BaPb3-type yttrium trialuminide
functional: r²SCAN
incompressibility: 76 GPa

Ir2Ni3 (R-3m, no. 166)
functional: r²SCAN
incompressibility: 262 GPa

Al4GeTe4 (I-4, no. 82)
functional: r2SCAN+rVV10
incompressibility: 41 GPa

GaSnSr (P6_3/mmc, no. 194)
functional: r2SCAN+rVV10
incompressibility: 45 GPa